DFT results

TiSnF$_8$, isolated sheet, biaxial in-plane strain ε = +1%; PBE; elastic strain energy 1.898 meV/atom; mean in-plane stress (σ$_{xx}$ + σ$_{yy}$)/2 (negative in compression) 1.010 N/m
Pt2Ni2GeSi3 [Pm], +0.8% biaxial strain in the (001) plane; SevenNet-0 (machine-learned potential); elastic strain energy 0.881 meV/atom; mean in-plane stress (negative in compression) 1.239 GPa
Tl$_2$Te$_5$ [I4/m], under biaxial strain of +1.6% in the (110) plane; PBEsol; elastic strain energy 2.150 meV/atom; mean in-plane stress (negative in compression) 0.691 GPa
TiPBr [P$\bar{6}$m2], under biaxial strain of +1.5% in the (0001) plane; LDA; elastic strain energy 4.506 meV/atom; mean in-plane stress (negative in compression) 2.270 GPa
BaCaHfTiO6 [I-4], -4.5% biaxial strain in the (001) plane; HSE06 (remark: doubtful: it includes the strain energy of another functional's geometry); elastic strain energy 88.65 meV/atom
Sn7Si9 [R3m], -4.5% biaxial strain in the (0001) plane; SevenNet-l3i5 (machine-learned potential); elastic strain energy 35.77 meV/atom; mean in-plane stress (negative in compression) -4.823 GPa
W$_4$S$_5$Se$_3$ [P3m1], (0001) in-plane biaxial strain of -3%, no out-of-plane cell relaxation; PET-OMAD-S+D3(BJ) (machine-learned potential); elastic strain energy 32.03 meV/atom; mean in-plane stress (negative in compression) -10.47 GPa
SrCu$_2$O$_2$ [I4$_1$/amd], under biaxial strain of +2% in the (001) plane; PET-OMat-S (machine-learned potential); elastic strain energy 3.157 meV/atom; mean in-plane stress (negative in compression) 1.661 GPa
CuTlSe$_2$ [I$\bar{4}$2d], under biaxial strain of -0.75% in the (001) plane; PBE+D3(BJ); elastic strain energy 0.444 meV/atom; mean in-plane stress (negative in compression) -0.371 GPa
L10 PtZn [P4/mmm], -1.2% biaxial strain in the (001) plane; MACE-MPA-0 (machine-learned potential); elastic strain energy 3.035 meV/atom; mean in-plane stress (negative in compression) -2.846 GPa
ZrMo2O8, sheet, +0.8% uniaxial strain in its plane, at right angles to a shortest lattice vector; MACE-MPA-0 (machine-learned potential); elastic strain energy 0.281 meV/atom; uniaxial membrane stress (negative in compression) 0.401 N/m
BaPbSn$_2$O$_6$ [Amm2], under biaxial strain of +1.6% in the (001) plane; vdW-DF-C09; elastic strain energy 6.090 meV/atom; mean in-plane stress (negative in compression) 4.133 GPa
BaSrTi$_2$O$_6$ [Fm$\bar{3}$m], under biaxial strain of -3% in the (001) plane; rigid-ion Morse (force field); elastic strain energy 17.84 meV/atom; mean in-plane stress (negative in compression) -8.027 GPa
LaYN$_2$ [C2/m], shear strain of +1.5% between the [010] and [001] directions; PET-MAD-S 1.6+D3(BJ) (machine-learned potential); elastic strain energy 1.101 meV/atom; shearing stress (τ) 1.411 GPa
LuAgV$_4$O$_{12}$ [P$\bar{1}$], under biaxial strain of -0.5% in the (001) plane; MACE-MPA-0 (machine-learned potential); elastic strain energy 0.237 meV/atom; mean in-plane stress (negative in compression) -0.499 GPa
CoNiAl [P3m1], under biaxial strain of -1.5% in the (10$\bar{1}$0) plane; EAM (force field); elastic strain energy 4.698 meV/atom; mean in-plane stress (negative in compression) -4.353 GPa